compound	symmetry	system	theory	remark	result
tetragonal ZnHfN2	#122	-	DFT-LDA	-	average volume per atom 12.9 Å³ per atom
Mg3CdO4	Pmmm	-	DD-RSH-CAM	-	calculated smallest direct gap 5.994 eV
rhombohedral Zn3MoO6	#146	-	DFT (PBEsol)	-	lowest optical phonon frequency at Γ (imaginary shown as negative) 64.48 1/cm; mean electronic dielectric constant ε_∞ 6.307; static refractive index n(0) averaged over directions 2.511; signed birefringence (n_ε − n_ω) -0.101
orthorhombic ordered Cd0.75Zn0.25Se0.5Te0.5	#38	-	HISS	-	electron effective mass 0.13 m_0
cubic LaO	#217	-	r2SCAN meta-GGA	-	unit cell dimension a 7.475 Å; calculated density 4.926 g/cc; avg. NN distance r_NN 2.353 Å
Y2LaSi6	P6/mmm	-	DFT (PBEsol)	-	K_0 90 GPa
rhombohedral InScSeTe2	#166	-	SevenNet-l3i5 (machine-learned potential)	doubtful: it includes the strain energy of another functional's geometry	formation enthalpy -0.82 eV per atom
orthorhombic ordered Zn0.25Cd0.75Se0.25Te0.75	#25	-	MS-PBEl	-	average volume per atom 32.1 Å³ per atom
triclinic Ca2As3PN8	#1	-	BEEF-vdW	-	average volume per atom 13.9 Å³ per atom
tetragonal Hf2Mo	#123	with the lattice vectors of Ta2Mo	r2SCAN meta-GGA	-	D(E) averaged from about 0.2 eV below to about 0.2 eV above E_F 1.252 states/eV per atom; directionally averaged bare plasma frequency 5.793 eV; ħω_p,ab 6.422 eV; c-axis Drude plasma frequency 4.266 eV; mean ρ_0 × λ over crystal directions 6.541 10⁻¹⁶ Ω m²; in-plane ρλ product 5.318 10⁻¹⁶ Ω m²
cubic Rb2BiIO6	#225	-	PBEsol+D3(BJ)	doubtful: it includes the strain energy of another functional's geometry	formation enthalpy -1.14 eV per atom
orthorhombic CsZnAs	#63	-	r2SCAN meta-GGA	-	average volume per atom 30.8 Å³ per atom
Be3ZnSe4	P-43m	at 12 GPa	r2SCAN meta-GGA	-	average volume per atom 16.4 Å³ per atom
orthorhombic ordered Ba0.5Sr0.5PtGe3	#38	-0.5% [001] uniaxial strain	r2SCAN meta-GGA	-	lowest optical phonon frequency at Γ (imaginary shown as negative) 82.31 1/cm
orthorhombic Hf3ZrCN3	#25	-	PET-OMAD-S (machine-learned potential)	-	Voigt–Reuss–Hill shear modulus 159.1 GPa; Young's modulus E in the Hill approximation 393.3 GPa; polycrystalline Poisson's ratio ν (Hill average) 0.236; longitudinal acoustic velocity (polycrystalline average) 6.171 km s⁻¹; v_t (polycrystal) 3.627 km s⁻¹; θ_D from the mean sound velocity 527.5 K
Ge2ZrTiO8	Imm2	-	DFT (PBEsol)	-	calculated band gap 1.59 eV